DFT (PBEsol) run on Be2Mg3Se4Te (Imm2, #44) finished: energy of formation = -0.89 eV/atom
BLYP run on ZnCu6Ni (P4/mmm, #123), -1.5% biaxial strain in the (001) plane finished: theoretical band gap = 0.00 eV
r2SCAN+SOC run on CoScC (P42/mmc, #131), spins ferromagnetic finished: density of states within about 0.4 eV of the Fermi level = 0.479 states/eV per atom, largest orbital moment on one atom, in size = 0.063 μB
PET-OMAD-S (machine-learned potential) run on AlGaBSb3 (Cm, #8) finished: shear modulus (Hill average) = 33.16 GPa, Young's modulus (Hill average) = 84.29 GPa, Poisson's ratio (Hill average) = 0.271, Vickers hardness (empirical estimate) = 5.007 GPa, longitudinal speed of sound in a polycrystal = 4.462 km/s, transverse speed of sound in a polycrystal = 2.501 km/s
SevenNet-l3i5 (machine-learned potential) run on NbAlBa2O6 (Fm-3m, #225) finished: bulk modulus = 160 GPa
PET-OMat-S (machine-learned potential) run on RhIrMoW (Pmmm, #47) finished: bulk modulus = 298 GPa
r2SCAN+D4 run on montroydite (HgO) (Pnma) finished: theoretical smallest direct gap = 1.798 eV
r2SCAN0 run on Cs2Zn2BiP (P-6m2) finished: theoretical band gap = 0.55 eV
r2SCAN meta-GGA run on RhK3O4 (I4/mmm, #139) finished: volume = 17.4 Å³/atom
r2SCAN meta-GGA run on Ru6CoCu (Pm-3) finished: density = 11.32 g/cm³, mean distance to the nearest neighbour = 2.443 Å, lattice constant a = 4.746 Å, mean distance from the Cu site to its 12 nearest neighbours = 2.653 Å
B3PW91 run on BiRh4P3S4 (P1, #1), P1 order with 42% unlike pairs finished: theoretical band gap = 2.03 eV
r2SCAN meta-GGA run on Zr2MnCu (Immm), +1.5% biaxial strain in the (001) plane finished: volume = 16.9 Å³/atom
rVV10 run on CS14 (R-3m, #166), +3% biaxial strain in the (0001) plane, other dimensions held finished: theoretical smallest direct gap = 2.197 eV
MACE-MPA-0+D3(BJ) (machine-learned potential) run on Li2SnBr6 (P-31m) (remark: without LO-TO splitting) finished: top optical phonon = 291 cm-1
HSE06+D3(BJ) run on CH4N2O (P21212), at 0.5 GPa (remark: doubtful: it relaxed to a cell whose proportions differ from the given one's by over 8%) finished: theoretical smallest direct gap = 7.174 eV, hole mass (harmonic mean over directions) = 2.838 m_e
PBE0 run on InAg2ScS4 (P2/m, #10), on the lattice of ScAg2BiS4 finished: onset of strong absorption (10 per μm) = 2.861 eV, reflectance at 589 nm = 25.74 %, refractive index at 589 nm = 3.053, extinction coefficient at 589 nm = 0.139, refractive index at 193 nm = 1.899, extinction coefficient at 193 nm = 2.177
DFT-LDA run on Ga4InHgS8 (P-42m, #111) (remark: doubtful: it includes the strain energy of another functional's geometry) finished: energy of formation = -0.61 eV/atom
r2SCAN+D3(BJ) run on Sn3Zr2Se10 (C2/m, #12), +0.8% uniaxial strain along [010] finished: energy relative to the unstrained cell = 0.524 meV/atom, uniaxial stress, positive in tension = 0.827 GPa
vdW-DF2 run on NbMo2S4Se2 (P3m1) (remark: doubtful: it includes the strain energy of another functional's geometry) finished: energy of formation = -0.81 eV/atom
r2SCAN meta-GGA run on ThSi2-type BaGe2 finished: bulk modulus = 44 GPa
PET-MAD-S 1.6+D3(BJ) (machine-learned potential) run on BaScLiTe3 (P21/m) finished: volume = 31.1 Å³/atom
PET-OMAD-S (machine-learned potential) run on Zn7W (Fm-3m, #225) finished: lowest optical phonon at the zone centre (negative if imaginary) = 30.79 cm⁻¹
DFT (PBEsol) run on Ga7N2P5 (I-4m2, #119), +1.5% uniaxial strain along [001] (remark: doubtful: the gap is so narrow that the bands may be inverted) finished: hole mass (harmonic mean over directions) = 0.144 m_e
GLLB-SC run on C4H5IN2O (P-1, #2), at 2 GPa finished: hole mass (harmonic mean over directions) = 2.507 m_e
DD-r2SCANH run on Pb2BaTe3 (P-3m1, #164), -1% biaxial strain in the (0001) plane finished: theoretical smallest direct gap = 1.879 eV, median energy of the optical transitions = 3.466 eV
LAK run on Ba2GeO4 (I4/mmm, #139) finished: median energy of the optical transitions = 9.621 eV
SevenNet-l3i5 (machine-learned potential) run on CrCoSc2O6 (R-3, #148) finished: lowest optical phonon at the zone centre (negative if imaginary) = 181.5 cm⁻¹
MACE-MPA-0 (machine-learned potential) run on InNi2MnN (P4/mmm, #123) (remark: without LO-TO splitting) finished: top optical phonon = 523 cm-1
HSE06@PBE run on Sn2PbZnO6 (R3, #146) finished: theoretical smallest direct gap = 3.335 eV
PET-OMAD-S+D3(BJ) (machine-learned potential) run on SnSr2I6 (R-3m, #166) finished: energy of formation = -1.65 eV/atom
DFT (PBEsol) run on LiGeP (R3m, #160) (remark: doubtful: the gap is so narrow that the bands may be inverted) finished: mean electron mass = 0.29 m_e
DFT-LDA run on Zn2GdSiGe (P4/mmm, #123) finished: net moment = 1.38 μB/atom